Computed values

Crystal, Method, Transition-state C–N bond length for the bond being broken [Å], "Magnitude of the imaginary vibrational wavenumber at the saddle point, slab kept rigid [1/cm]", "q_ads(TS), net Bader charge [e]", ZPE difference between transition state and initial state [eV]
CH2N* dissociation to CH2* + N* on the RuAl(110) surface exposing both Al and Ru, rev-vdW-DF2, 1.92, 415, -1.44, -0.13
splitting of chemisorbed CH2N(CH2)CH2CH2N into adsorbed CH2CH2N(CH2)CH2 and a nitrogen adatom on Al-terminated Ni2Al3(10-11), rev-vdW-DF2, 2.29, 420, -3.75, -0.12